compound & space group & system & theory & substitution energy [eV] \\
\hline
MnO & R-3m & Cl at the O position, site fraction 1/14 & PBE & 3.4 \\